Computed values

RPBE gives the (102) surface of SnIn<sub>2</sub>ZnAs<sub>4</sub> (space group I-42m) (remark: on (102), C nearest to Sn, O to As and In) an energy of CO2's fragments side by side in RPBE of 1.70 eV.
RPBE gives the (10-11) surface of HoGa<sub>2</sub> (holmium digallide) (space group P6/mmm) (remark: on (10−11), C nearest to Ga, O to Ga and Ho) an energy of CO2's fragments side by side in RPBE of -1.00 eV.
RPBE gives the (101) surface of Bi<sub>2</sub>InSr (space group P4/nmm) (remark: on (101), C next to Sr, O to In and Sr) an energy of CO2's fragments side by side in RPBE of 0.55 eV.
RPBE predicts that the (102) surface of Bi<sub>2</sub>GaIn (space group I-42d) (remark: on (102), C nearest to Ga, O to Bi and Ga) has an energy of CO2's fragments side by side in RPBE of 1.36 eV.